DFT results

## tetragonal NiHfP2 [No. 129]
r2SCAN results
bulk modulus: 169 GPa

## BaNi3FeO8 [C2/m]
r2SCAN+U results
bulk modulus: 96 GPa

## trigonal GaBiTeO6 [No. 163]
r2SCAN results
bulk modulus: 151 GPa

## monoclinic Sc3AsSe2 [No. 12]
r2SCAN results
bulk modulus: 86 GPa

## RhIr2Pt [R3m]
r2SCAN results
bulk modulus: 322 GPa

## orthorhombic AlAu2Ba [No. 62]
r2SCAN results
bulk modulus: 60 GPa

## hexagonal ZnHf3C2 [No. 194]
r2SCAN results
bulk modulus: 154 GPa

## orthorhombic InScS3 [No. 36]
r2SCAN+rVV10 results
bulk modulus: 40 GPa